Simulation summary

r²SCAN+rVV10 predicts that a surface Rh atom (bonded to 9 Rh, and to O of the adsorbate; 0.1 Å above the adsorbate-free surface's top heavy atom; one of 6 alike) beside the adsorbed product of the step O2 → O* + O* (O2 dissociates at its O-O bond) on clean Rh(111) surface (surface coverage 1.01 nm⁻²) (remark: the product may have lower forms) has a d_min(Rh–Rh) of 2.61 angstrom, a longest Rh–Rh bond length of 2.74 angstrom and a rhodium–oxygen bond distance to the adsorbate of 1.98 angstrom.